At the PET-OMat-S (machine-learned potential) level, orthorhombic Ga1 P1 Zr2 (Cmcm, no. 63) shows a softest optical mode frequency at q = 0 (negative if unstable) of 76.78 1/cm.

At the PBEsol level, monoclinic Pb2 S1 Se2 Sn2 Te1 (Cm, no. 8) (uniaxially strained by -1.6% along [010]) (remark: doubtful: this method may have relaxed the cell to another structure than the given one) shows a softest optical mode frequency at q = 0 (negative if unstable) of 35.08 1/cm.